Computed values

## zircon-type ScPO4, uniaxial strain ∥ [110]: +1.5%, transverse dimensions constant
DFT-PBEsol results
total (electronic + ionic) dielectric constant: 11.7